Simulation summary

| compound | system | method | remark | reaction energy for dissociation at 0 K [eV] |
|---|---|---|---|---|
| the gas-phase dissociation AlHI2⁺ → AlI2 + H⁺ | - | ωB97M-V//ωB97X-D3(BJ) | not checked against measurements | 7.51 |
| gas-phase dissociation HfCl(OEt)⁻ → Hf(OEt) + Cl⁻ | - | ωB97M-V//ωB97X-D3(BJ) | not checked against measurements | 2.33 |
| gas-phase dissociation SnH2Me⁻ → SnHMe + H⁻ | - | ωB97M-V//ωB97X-D3(BJ) | not checked against measurements | 2.95 |
| gas-phase dissociation BF3(NCMe)⁺ (in loosely held pieces) → BF3 + MeCN⁺ | NCMe: acetonitrile | ωB97M-V//ωB97X-D3(BJ) | not checked against measurements | 0.26 |
| anion dissociation (SnBr3⁻ → SnBr2⁻ + Br, gas phase) | - | ωB97M-V//ωB97X-D3(BJ) | not checked against measurements | 3.66 |
| gas-phase dissociation Hhfac⁺ → hfac + H⁺ | parent molecule: hexafluoroacetylacetone (enol), hfac: the neutral radical of the hexafluoroacetylacetonato ligand | ωB97M-V//ωB97X-D3(BJ) | not checked against measurements | 7.45 |
| gas-phase dissociation MgEtCl⁺ → MgCl⁺ + C2H5 | - | ωB97M-V//ωB97X-D3(BJ) | not checked against measurements | 1.57 |
| gas-phase dissociation Cu(OEt)⁺ → Cu + OEt⁺ (rearranged) | - | ωB97M-V//ωB97X-D3(BJ) | not checked against measurements | 0.63 |
| gas-phase dissociation SnMe2(SiH3)⁻ → SnMe(SiH3)⁻ + CH3 | - | ωB97M-V//ωB97X-D3(BJ) | not checked against measurements | 2.37 |
| the gas-phase dissociation TiCl2Br2⁻ → TiCl2Br⁻ + Br | - | ωB97M-V//ωB97X-D3(BJ) | not checked against measurements; unsure, as CCSD(T) disagrees | 3.77 |
| the gas-phase dissociation RuOI2⁻ → RuOI⁻ + I | - | ωB97M-V//ωB97X-D3(BJ) | not checked against measurements; unsure, as CCSD(T) disagrees | 2.90 |
| gas-phase dissociation GeH3(SiMe3)⁺ → GeH2(SiMe3) + H⁺ | - | ωB97M-V//ωB97X-D3(BJ) | not checked against measurements | 8.41 |
| gas-phase dissociation Si(nPr)F2⁻ → Si(nPr)F + F⁻ | - | ωB97M-V//ωB97X-D3(BJ) | not checked against measurements | 3.46 |
| gas-phase dissociation ScMe2⁺ → ScMe + CH3⁺ | - | ωB97M-V//ωB97X-D3(BJ) | not checked against measurements; spin-contaminated | 6.26 |
| reaction CF2⁺(g) → CF(g) + F⁺(g) | - | ωB97M-V//ωB97X-D3(BJ) | not checked against measurements | 11.40 |
| the gas-phase dissociation AlHMe⁻ → AlMe + H⁻ | - | ωB97M-V//ωB97X-D3(BJ) | not checked against measurements | 2.04 |
| Pt(CO)2(PH3)⁺ + CO dissociation channel of isolated Pt(CO)3(PH3)⁺ | - | ωB97M-V//ωB97X-D3(BJ) | not checked against measurements | 0.62 |
| anion dissociation (SbOF2⁻ → SbOF⁻ + F, gas phase) | - | ωB97M-V//ωB97X-D3(BJ) | not checked against measurements | 5.21 |
| gas-phase dissociation Ir(Me-amd)(CO)⁺ → Ir(CO)⁺ + Me-amd | Me-amd: N,N'-dimethylacetamidinato | ωB97M-V//ωB97X-D3(BJ) | not checked against measurements | 5.15 |
| gas-phase dissociation GaMe(NH2)2⁺ → Ga(NH2)2 + CH3⁺ | - | ωB97M-V//ωB97X-D3(BJ) | not checked against measurements | 4.46 |
| dissociation of gas-phase PtI⁺ into Pt⁺ and I | - | ωB97M-V//ωB97X-D3(BJ) | not checked against measurements; includes a large, rough spin-orbit shift; the ion may have a lower form | 2.37 |
| the gas-phase dissociation GeN⁺ → Ge + N⁺ | parent molecule: germanium mononitride | ωB97M-V//ωB97X-D3(BJ) | not checked against measurements; an atom's spin-orbit lowering may be too small | 8.80 |
| gas-phase dissociation Mo(NtBu)2Me⁺ → Mo(NtBu)2⁺ + CH3 | - | ωB97M-V//ωB97X-D3(BJ) | not checked against measurements | 2.63 |
| the gas-phase dissociation Ir(PMe3)⁺ → Ir + PMe3⁺ | - | ωB97M-V//ωB97X-D3(BJ) | not checked against measurements; unsure, as CCSD(T) disagrees; includes a large, rough spin-orbit shift | 3.80 |